Ta₃Sb (space group Pm3̄n, No. 223), (110) surface
functional: r2SCAN+rVV10
work function φ: 4.33 eV

Zr₂TaC₂ (space group C2/c, No. 15), dilute-limit Mo incorporation
functional: DFT-r2SCAN
enthalpy of solution of Mo: 0.74 eV
E_sol(Mo) at the solubility limit: 1.03 eV
ΔV per Mo atom: -1.9 Å3

ordered CuIn₀.₅Ga₀.₅Te₂ (space group I4̄, No. 82), V_Cu× center
functional: DFT-r2SCAN
net moment change per monovacancy (ΔM_vac): 0.00 μB

ordered Mg₀.₇₅Hg₀.₂₅Te (space group P4̄3m, No. 215), Na_Hg center
functional: r2SCAN+rVV10, against HSE06's band edges
acceptor transition level relative to the valence band maximum: 0.42 eV
trap depth of the deepest defect level, relative to the nearest band edge: 0.42 eV
defect emission peak energy: 1.26 eV
classical carrier capture barrier ΔEb: 1.29 eV